First-principles data

InAl5N6 in P3m1, -2.4% biaxial strain in the (0001) plane, other dimensions held by PET-OMAD-S (machine-learned potential) -> E_strained − E_unstrained 19.06 meV per atom, mean biaxial stress (tension positive) -11.87 GPa
C5Si3Ti2 in P3m1, -0.5% uniaxial strain along [0001] by PBE (remark: doubtful: it includes the strain energy of another functional's geometry) -> E_strained − E_unstrained 1.145 meV per atom
ordered Hf0.5Zr0.5Se2 in P-3m1, +3.6% shear strain between [1-100] and [11-20] by LDA -> E_strained − E_unstrained 4.315 meV per atom, τ_shear 1.679 GPa
Cu2GaO4Sc in P-3m1, +1.8% shear strain between [11-20] and [0001] by PBEsol -> E_strained − E_unstrained 0.270 meV per atom, τ_shear 0.401 GPa
wurtzite indium antimonide, +1% biaxial strain in the (10-10) plane by PBE -> E_strained − E_unstrained 1.517 meV per atom, mean biaxial stress (tension positive) 0.701 GPa
CoLi7Mn4O12 in C2, -1% biaxial strain in the (001) plane by PET-OMat-S (machine-learned potential) (remark: not the ground state) -> E_strained − E_unstrained 1.781 meV per atom, mean biaxial stress (tension positive) -3.279 GPa
rock-salt calcium sulfide in Fm-3m, +1% uniaxial strain along [001] by revPBE -> E_strained − E_unstrained 0.719 meV per atom, σ_uniaxial (tensile > 0) 0.966 GPa
Al2GaIn3N6 in P3m1, +1.2% biaxial strain in the (11-20) plane by PET-OMat-S (machine-learned potential) -> E_strained − E_unstrained 3.494 meV per atom, mean biaxial stress (tension positive) 3.457 GPa